Computed values

crystal	case	theory	remark	binding energy (positive if bound) relative to interstitial H 4.8 Å into the GaN (Fermi level at the VBM of GaN) [eV]
V_Ga-H complex near the interface of SiO2 on polar GaN faces	distance from interface 1 3.3 Å, within GaN, (0001) Ga-face in contact with SiO2	DFT (r2SCAN)	one site in one model; the defect moves or rebonds away from this site; not checked against measurements	1.81